{"formula": "Cs3RbCr3GeBr6Cl6", "sg": "R-3m", "xc": "r²SCAN+rVV10", "formation energy [eV per atom]": -1.6}
{"formula": "Li2C2O4·10H2O", "sg": "P-1", "xc": "r²SCAN+rVV10", "formation energy [eV per atom]": -1.2}
{"formula": "ScZrO2", "sg": "R-3m", "xc": "r2SCAN", "formation energy [eV per atom]": -3.0}
{"formula": "Tl3SrBiTe4", "sg": "Cm", "xc": "r²SCAN+rVV10", "formation energy [eV per atom]": -0.6}
{"formula": "NbP2Se7", "sg": "R-3c", "xc": "r²SCAN+rVV10", "formation energy [eV per atom]": -0.1}
{"formula": "Na2NiScO4", "sg": "P-1", "xc": "r2SCAN", "formation energy [eV per atom]": -2.2}
{"formula": "NbIn2Sn", "sg": "P-1", "case": "spin polarisation off", "xc": "r2SCAN", "formation energy [eV per atom]": -0.1}
{"formula": "In2BiAs", "sg": "I-42d", "xc": "r²SCAN+rVV10", "formation energy [eV per atom]": -0.2}
{"formula": "Mn5Pd4Ga3", "sg": "P4/mmm", "xc": "r2SCAN", "formation energy [eV per atom]": -0.4}
{"formula": "CuNi3O4", "sg": "Cmmm", "xc": "r²SCAN+U", "formation energy [eV per atom]": -1.1}
{"formula": "MoCrSi4", "sg": "Cmmm", "xc": "r2SCAN", "formation energy [eV per atom]": -0.3}
{"formula": "Al3C2N", "sg": "P-6m2", "xc": "r2SCAN", "formation energy [eV per atom]": -0.5}